{"compound": "BiCaSe₂Br", "space_group": "C2/m", "method": "DD-PBE0", "computed band gap [eV]": 2.32}
{"compound": "PrSeCl", "space_group": "P4/nmm", "system": "same cell size and shape as PrTeCl", "method": "LC-ωPBE", "computed band gap [eV]": 6.46}
{"compound": "CdLaPSe", "space_group": "R3̄m", "method": "r2SCANh", "computed band gap [eV]": 1.58}
{"compound": "AgCuIn2S4", "space_group": "Ama2", "method": "DFT (r2SCAN)", "computed band gap [eV]": 0.00}